DFT results

Q: What does TASK give for interstitial-type O defect near the boundary of non-crystalline Al$_{2}$O$_{3}$ on non-crystalline InGaZnO$_{4}$ (1.5 Å into the amorphous InGaZnO4 from interface 2, bonded to 1 In + 2 O at charge +2, bonded to 1 Al + 1 Ga + 1 In + 1 Zn at charge -2) (remark: one site in one model; a metastable level in HSE06; the glass itself may hold the carrier; includes a wider rearrangement of the stack; not converged with the cell's size; its depth differs with its charge; the same calculation in HSE06 missed its lab check)?
A: The transition level above valence band of amorphous InGaZnO4 (-1/-2) is 0.53 eV.

Task: estimate the r²SCAN result for a complex of a Si vacancy and added H near the a-SiO$_{2}$/a-InGaZnO$_{4}$ heterointerface (within non-crystalline SiO$_{2}$, 1.8 Å from interface no. 1) (remark: one site in one model; the passivant doesn't stay bonded at the defect; the defect moves or rebonds away from this site; includes a wider rearrangement of the stack; an unsure charge correction; the same calculation in HSE06 missed its lab check).
Answer: transition level above valence band of amorphous InGaZnO4 (-1/-3) 1.25 eV